Computed values

SiH(CH3)3 + SiH2 → CH3SiH2SiH(CH3)CH3 (insertion, gas phase) by transition-state theory with Eckart tunneling on PW6B95-D3(BJ)//ωB97X-D3(BJ) (remark: the same calculation in ωB97M-V missed its lab check on rates; may be far slower at low pressure) -> common logarithm of the high-pressure limiting rate coefficient in cm³ molecule⁻¹ s⁻¹ at 100 °C -18.2, common logarithm of the high-pressure limiting rate coefficient in cm³ molecule⁻¹ s⁻¹ at 200 °C -17.3, common logarithm of the high-pressure limiting rate coefficient in cm³ molecule⁻¹ s⁻¹ at 300 °C -16.7, common logarithm of the high-pressure limiting rate coefficient in cm³ molecule⁻¹ s⁻¹ at 400 °C -16.2
gas-phase reaction MoOCl4 + SiH(OSiH3)3 → MoH(OSi(OSiH3)3)Cl4, second reactant: a molecular model of a hydride; surface modeled: silica by transition-state theory with Eckart tunneling on PBE0-D3(BJ)//ωB97X-D3(BJ) (remark: not checked against measurements) -> common logarithm of the high-pressure limiting rate coefficient in cm³ molecule⁻¹ s⁻¹ at 100 °C -28.3, common logarithm of the high-pressure limiting rate coefficient in cm³ molecule⁻¹ s⁻¹ at 200 °C -25.7, common logarithm of the high-pressure limiting rate coefficient in cm³ molecule⁻¹ s⁻¹ at 300 °C -24.0, common logarithm of the high-pressure limiting rate coefficient in cm³ molecule⁻¹ s⁻¹ at 400 °C -22.8
protonolysis reaction Rh(CH2CHCH2)(CO)2(g) + CH3OH(g) → Rh(CH3O)(CO)2(g) + CH3CHCH2(g) by transition-state theory with Eckart tunneling on PBE0-D3(BJ)//ωB97X-D3(BJ) (remark: the same calculation in ωB97M-V missed its lab check on rates) -> common logarithm of the high-pressure limiting rate coefficient in cm³ molecule⁻¹ s⁻¹ at 100 °C -22.7, common logarithm of the high-pressure limiting rate coefficient in cm³ molecule⁻¹ s⁻¹ at 200 °C -20.1, common logarithm of the high-pressure limiting rate coefficient in cm³ molecule⁻¹ s⁻¹ at 300 °C -19.0, common logarithm of the high-pressure limiting rate coefficient in cm³ molecule⁻¹ s⁻¹ at 400 °C -18.3
the gas-phase reaction HfCp2Cl2 + cyclo[OSiH2OSiH2] → Hf(OSiH2OSiH2Cl)Cp2Cl, second reactant: a molecular model of a siloxane ring of two Si; surface modeled: silica by transition-state theory with Eckart tunneling on PBE0-D3(BJ)//ωB97X-D3(BJ) (remark: not checked against measurements; overstated, as the saddle lies below the reactants) -> common logarithm of the high-pressure limiting rate coefficient in cm³ molecule⁻¹ s⁻¹ at 100 °C -13.3, common logarithm of the high-pressure limiting rate coefficient in cm³ molecule⁻¹ s⁻¹ at 200 °C -13.8, common logarithm of the high-pressure limiting rate coefficient in cm³ molecule⁻¹ s⁻¹ at 300 °C -14.1, common logarithm of the high-pressure limiting rate coefficient in cm³ molecule⁻¹ s⁻¹ at 400 °C -14.2
ligand-exchange pathway from WCl6 + Al(C2H5)3 to W(C2H5)Cl5 + Al(C2H5)2Cl in the gas phase by transition-state theory with Eckart tunneling on ωB97M-V//ωB97X-D3(BJ) (remark: not checked against measurements) -> common logarithm of the high-pressure limiting rate coefficient in cm³ molecule⁻¹ s⁻¹ at 100 °C -24.5, common logarithm of the high-pressure limiting rate coefficient in cm³ molecule⁻¹ s⁻¹ at 200 °C -22.7, common logarithm of the high-pressure limiting rate coefficient in cm³ molecule⁻¹ s⁻¹ at 300 °C -21.4, common logarithm of the high-pressure limiting rate coefficient in cm³ molecule⁻¹ s⁻¹ at 400 °C -20.5
protonolysis reaction RhF6(g) + HI(g) → RhF5I(g) + HF(g) by transition-state theory with Eckart tunneling on PBE0-D3(BJ)//ωB97X-D3(BJ) (remark: the same calculation in ωB97M-V missed its lab check on rates; in ωB97M-V at 300 °C it's limited by collisions, so only an upper bound; needs a change of spin, so may be far slower; overstated, as the saddle lies below the reactants; a path in another spin may be far faster) -> log10 k at 100 °C (quartet path, high-pressure limit, k in cm³ molecule⁻¹ s⁻¹) -9.6, log10 k at 200 °C (quartet path, high-pressure limit, k in cm³ molecule⁻¹ s⁻¹) -9.6, log10 k at 300 °C (quartet path, high-pressure limit, k in cm³ molecule⁻¹ s⁻¹) -9.5, log10 k at 400 °C (quartet path, high-pressure limit, k in cm³ molecule⁻¹ s⁻¹) -9.5
the gas-phase protolysis Ru(EtCp)(dmpd) + N2H4 → Ru(NH2NH)(dmpd) + EtCpH, EtCpH: 1-ethylcyclopentadiene, dmpd: 2,4-dimethylpentadienyl by transition-state theory with Eckart tunneling on r2SCAN-D4//ωB97X-D3(BJ) (remark: the same calculation in ωB97M-V missed its lab check on rates; part of the path wasn't followed, so the barrier may be higher) -> common logarithm of the high-pressure limiting rate coefficient in cm³ molecule⁻¹ s⁻¹ at 100 °C -32.2, common logarithm of the high-pressure limiting rate coefficient in cm³ molecule⁻¹ s⁻¹ at 200 °C -28.6, common logarithm of the high-pressure limiting rate coefficient in cm³ molecule⁻¹ s⁻¹ at 300 °C -26.2, common logarithm of the high-pressure limiting rate coefficient in cm³ molecule⁻¹ s⁻¹ at 400 °C -24.6
gas-phase reaction HCl + cyclo[OSiH2OSiH2] → HOSiH2OSiH2Cl, second reactant: a molecular model of a siloxane ring of two Si; surface modeled: silica by transition-state theory with Eckart tunneling on PBE0-D3(BJ)//ωB97X-D3(BJ) (remark: not checked against measurements; part of the path wasn't followed, so the barrier may be higher) -> common logarithm of the high-pressure limiting rate coefficient in cm³ molecule⁻¹ s⁻¹ at 100 °C -16.5, common logarithm of the high-pressure limiting rate coefficient in cm³ molecule⁻¹ s⁻¹ at 200 °C -15.7, common logarithm of the high-pressure limiting rate coefficient in cm³ molecule⁻¹ s⁻¹ at 300 °C -15.1, common logarithm of the high-pressure limiting rate coefficient in cm³ molecule⁻¹ s⁻¹ at 400 °C -14.7
the gas-phase reaction HCl + Si(NH2)3 → H + SiCl(NH2)3, second reactant: a molecular model of a K centre, which is a threefold Si with an unpaired electron; surface modeled: silicon nitride by transition-state theory with Eckart tunneling on r2SCAN-D4//ωB97X-D3(BJ) (remark: not checked against measurements) -> common logarithm of the high-pressure limiting rate coefficient in cm³ molecule⁻¹ s⁻¹ at 100 °C -15.2, common logarithm of the high-pressure limiting rate coefficient in cm³ molecule⁻¹ s⁻¹ at 200 °C -14.7, common logarithm of the high-pressure limiting rate coefficient in cm³ molecule⁻¹ s⁻¹ at 300 °C -14.4, common logarithm of the high-pressure limiting rate coefficient in cm³ molecule⁻¹ s⁻¹ at 400 °C -14.1
gas-phase reaction Si(CH3)2(N(CH3)2)2 + SiH(OSiH3)3 → Si(CH3)2(N(CH3)2)(Si(OSiH3)3) + HN(CH3)2, second reactant: a molecular model of a hydride; surface modeled: silica by transition-state theory with Eckart tunneling on r2SCAN-D4//ωB97X-D3(BJ) (remark: not checked against measurements) -> common logarithm of the high-pressure limiting rate coefficient in cm³ molecule⁻¹ s⁻¹ at 100 °C -42.9, common logarithm of the high-pressure limiting rate coefficient in cm³ molecule⁻¹ s⁻¹ at 200 °C -37.3, common logarithm of the high-pressure limiting rate coefficient in cm³ molecule⁻¹ s⁻¹ at 300 °C -33.5, common logarithm of the high-pressure limiting rate coefficient in cm³ molecule⁻¹ s⁻¹ at 400 °C -30.9
addition reaction MoO2F2 + CH3OH → MoO(CH3O)(OH)F2 in the gas phase by transition-state theory with Eckart tunneling on r2SCAN-D4//ωB97X-D3(BJ) (remark: not checked against measurements; may be far slower at low pressure) -> common logarithm of the high-pressure limiting rate coefficient in cm³ molecule⁻¹ s⁻¹ at 100 °C -17.7, common logarithm of the high-pressure limiting rate coefficient in cm³ molecule⁻¹ s⁻¹ at 200 °C -17.1, common logarithm of the high-pressure limiting rate coefficient in cm³ molecule⁻¹ s⁻¹ at 300 °C -16.6, common logarithm of the high-pressure limiting rate coefficient in cm³ molecule⁻¹ s⁻¹ at 400 °C -16.3
gas-phase silylation SiH2Cl2 + SiH2Cl2 → SiH2ClSiHCl2 + HCl by transition-state theory with Eckart tunneling on PBE0-D3(BJ)//ωB97X-D3(BJ) (remark: not checked against measurements) -> common logarithm of the high-pressure limiting rate coefficient in cm³ molecule⁻¹ s⁻¹ at 100 °C -44.5, common logarithm of the high-pressure limiting rate coefficient in cm³ molecule⁻¹ s⁻¹ at 200 °C -38.1, common logarithm of the high-pressure limiting rate coefficient in cm³ molecule⁻¹ s⁻¹ at 300 °C -33.9, common logarithm of the high-pressure limiting rate coefficient in cm³ molecule⁻¹ s⁻¹ at 400 °C -30.9
the gas-phase oxidative addition NbCp(CO)3 + NH3 → NbH(NH2)Cp(CO)3 by transition-state theory with Eckart tunneling on r2SCAN-D4//ωB97X-D3(BJ) (remark: the same calculation in ωB97M-V missed its lab check on rates; may be far slower at low pressure) -> common logarithm of the high-pressure limiting rate coefficient in cm³ molecule⁻¹ s⁻¹ at 100 °C -16.4, common logarithm of the high-pressure limiting rate coefficient in cm³ molecule⁻¹ s⁻¹ at 200 °C -15.9, common logarithm of the high-pressure limiting rate coefficient in cm³ molecule⁻¹ s⁻¹ at 300 °C -15.5, common logarithm of the high-pressure limiting rate coefficient in cm³ molecule⁻¹ s⁻¹ at 400 °C -15.1
gas-phase reaction MoOF4 + SiH(NH2)3 → MoH(O)F3 + SiF(NH2)3, second reactant: a molecular model of a hydride on nitride; surface modeled: silicon nitride by transition-state theory with Eckart tunneling on r2SCAN-D4//ωB97X-D3(BJ) (remark: not checked against measurements; another of the model's groups binds in the highest saddle, which may lie too low) -> common logarithm of the high-pressure limiting rate coefficient in cm³ molecule⁻¹ s⁻¹ at 100 °C -18.5, common logarithm of the high-pressure limiting rate coefficient in cm³ molecule⁻¹ s⁻¹ at 200 °C -18.0, common logarithm of the high-pressure limiting rate coefficient in cm³ molecule⁻¹ s⁻¹ at 300 °C -17.7, common logarithm of the high-pressure limiting rate coefficient in cm³ molecule⁻¹ s⁻¹ at 400 °C -17.5
gas-phase silylation reaction WOCl4 + SiH2Cl2 → WO(SiHCl2)Cl3 + HCl by transition-state theory with Eckart tunneling on r2SCAN-D4//ωB97X-D3(BJ) (ωB97X-V for some structures) (remark: not checked against measurements) -> common logarithm of the high-pressure limiting rate coefficient in cm³ molecule⁻¹ s⁻¹ at 100 °C -32.7, common logarithm of the high-pressure limiting rate coefficient in cm³ molecule⁻¹ s⁻¹ at 200 °C -28.8, common logarithm of the high-pressure limiting rate coefficient in cm³ molecule⁻¹ s⁻¹ at 300 °C -26.3, common logarithm of the high-pressure limiting rate coefficient in cm³ molecule⁻¹ s⁻¹ at 400 °C -24.5
protonolysis reaction SiH2Cl2(g) + HI(g) → SiH2ClI(g) + HCl(g) by transition-state theory with Eckart tunneling on ωB97M-V//ωB97X-D3(BJ) (remark: this method missed its lab check on rates) -> common logarithm of the high-pressure limiting rate coefficient in cm³ molecule⁻¹ s⁻¹ at 100 °C -34.9, common logarithm of the high-pressure limiting rate coefficient in cm³ molecule⁻¹ s⁻¹ at 200 °C -30.2, common logarithm of the high-pressure limiting rate coefficient in cm³ molecule⁻¹ s⁻¹ at 300 °C -27.1, common logarithm of the high-pressure limiting rate coefficient in cm³ molecule⁻¹ s⁻¹ at 400 °C -25.0
the gas-phase reaction Hf(CH3O)3Cp + Si(NH2)4 → Hf(CH3O)2(NH2)Cp + Si(NH2)3(OCH3), second reactant: a molecular model of an amino group; surface modeled: silicon nitride by transition-state theory with Eckart tunneling on r2SCAN-D4//ωB97X-D3(BJ) (remark: not checked against measurements; another of the model's groups binds in the highest saddle, which may lie too low; overstated, as the saddle lies below the reactants) -> common logarithm of the high-pressure limiting rate coefficient in cm³ molecule⁻¹ s⁻¹ at 100 °C -17.0, common logarithm of the high-pressure limiting rate coefficient in cm³ molecule⁻¹ s⁻¹ at 200 °C -17.0, common logarithm of the high-pressure limiting rate coefficient in cm³ molecule⁻¹ s⁻¹ at 300 °C -17.0, common logarithm of the high-pressure limiting rate coefficient in cm³ molecule⁻¹ s⁻¹ at 400 °C -16.9
gas-phase silylation reaction Al(CH3)3 + Si2H6 → Al(SiH3)(CH3)2 + SiH3CH3 by transition-state theory with Eckart tunneling on ωB97M-V//ωB97X-D3(BJ) (remark: not checked against measurements) -> common logarithm of the high-pressure limiting rate coefficient in cm³ molecule⁻¹ s⁻¹ at 100 °C -33.7, common logarithm of the high-pressure limiting rate coefficient in cm³ molecule⁻¹ s⁻¹ at 200 °C -29.7, common logarithm of the high-pressure limiting rate coefficient in cm³ molecule⁻¹ s⁻¹ at 300 °C -27.1, common logarithm of the high-pressure limiting rate coefficient in cm³ molecule⁻¹ s⁻¹ at 400 °C -25.2
gas-phase reaction Ru(dmbd)(CO)2 + C6H5OH → RuH(OC6H5)(dmbd)(CO)2, second reactant: a molecular model of a phenolic hydroxyl; surface modeled: an oxidised carbon mask, or a resist; dmbd: 2,3-dimethylbutadiene by transition-state theory with Eckart tunneling on PW6B95-D3(BJ)//ωB97X-D3(BJ) (remark: not checked against measurements; part of the path wasn't followed, so the barrier may be higher) -> common logarithm of the high-pressure limiting rate coefficient in cm³ molecule⁻¹ s⁻¹ at 100 °C -27.5, common logarithm of the high-pressure limiting rate coefficient in cm³ molecule⁻¹ s⁻¹ at 200 °C -25.2, common logarithm of the high-pressure limiting rate coefficient in cm³ molecule⁻¹ s⁻¹ at 300 °C -23.7, common logarithm of the high-pressure limiting rate coefficient in cm³ molecule⁻¹ s⁻¹ at 400 °C -22.5
the gas-phase ligand exchange Ir(acac)(CO)2 + Al(CH3)2Cl → IrCl(CO)2 + Al(acac)(CH3)2, acac: acetylacetonate by transition-state theory with Eckart tunneling on ωB97M-V//ωB97X-D3(BJ) (remark: not checked against measurements; overstated, as the saddle lies below the reactants) -> common logarithm of the high-pressure limiting rate coefficient in cm³ molecule⁻¹ s⁻¹ at 100 °C -9.7, common logarithm of the high-pressure limiting rate coefficient in cm³ molecule⁻¹ s⁻¹ at 200 °C -10.6, common logarithm of the high-pressure limiting rate coefficient in cm³ molecule⁻¹ s⁻¹ at 300 °C -11.4, common logarithm of the high-pressure limiting rate coefficient in cm³ molecule⁻¹ s⁻¹ at 400 °C -12.0
the gas-phase reaction WCl5 + Si(OCH3)(OSiH3)3 → W(CH3O)Cl4 + SiCl(OSiH3)3, second reactant: a molecular model of a methoxy group; surface modeled: silica by transition-state theory with Eckart tunneling on r2SCAN-D4//ωB97X-D3(BJ) (remark: not checked against measurements; strong spin-orbit coupling is left out) -> common logarithm of the high-pressure limiting rate coefficient in cm³ molecule⁻¹ s⁻¹ at 100 °C -22.2, common logarithm of the high-pressure limiting rate coefficient in cm³ molecule⁻¹ s⁻¹ at 200 °C -21.2, common logarithm of the high-pressure limiting rate coefficient in cm³ molecule⁻¹ s⁻¹ at 300 °C -20.5, common logarithm of the high-pressure limiting rate coefficient in cm³ molecule⁻¹ s⁻¹ at 400 °C -20.0
gas-phase silylation reaction HfCl4 + SiH4 → Hf(SiH3)Cl3 + HCl by transition-state theory with Eckart tunneling on PW6B95-D3(BJ)//ωB97X-D3(BJ) (remark: not checked against measurements) -> common logarithm of the high-pressure limiting rate coefficient in cm³ molecule⁻¹ s⁻¹ at 100 °C -40.2, common logarithm of the high-pressure limiting rate coefficient in cm³ molecule⁻¹ s⁻¹ at 200 °C -34.3, common logarithm of the high-pressure limiting rate coefficient in cm³ molecule⁻¹ s⁻¹ at 300 °C -30.3, common logarithm of the high-pressure limiting rate coefficient in cm³ molecule⁻¹ s⁻¹ at 400 °C -27.5
gas-phase silylation reaction CuCl + Si2H6 → Cu(SiH3) + SiH3Cl by transition-state theory with Eckart tunneling on PW6B95-D3(BJ)//ωB97X-D3(BJ) (remark: not checked against measurements; overstated, as the saddle lies below the reactants) -> common logarithm of the high-pressure limiting rate coefficient in cm³ molecule⁻¹ s⁻¹ at 100 °C -9.9, common logarithm of the high-pressure limiting rate coefficient in cm³ molecule⁻¹ s⁻¹ at 200 °C -10.5, common logarithm of the high-pressure limiting rate coefficient in cm³ molecule⁻¹ s⁻¹ at 300 °C -10.9, common logarithm of the high-pressure limiting rate coefficient in cm³ molecule⁻¹ s⁻¹ at 400 °C -11.1
gas-phase protolysis MoH2Cp2 + HCl → MoH2CpCl + CpH by transition-state theory with Eckart tunneling on PW6B95-D3(BJ)//ωB97X-D3(BJ) (remark: the same calculation in ωB97M-V missed its lab check on rates) -> common logarithm of the high-pressure limiting rate coefficient in cm³ molecule⁻¹ s⁻¹ at 100 °C -28.9, common logarithm of the high-pressure limiting rate coefficient in cm³ molecule⁻¹ s⁻¹ at 200 °C -25.5, common logarithm of the high-pressure limiting rate coefficient in cm³ molecule⁻¹ s⁻¹ at 300 °C -23.3, common logarithm of the high-pressure limiting rate coefficient in cm³ molecule⁻¹ s⁻¹ at 400 °C -21.8